Simulation summary

r²SCAN+rVV10 run on Cs3KAg2As2 (space group Pm) finished: volume = 34 Å³ per atom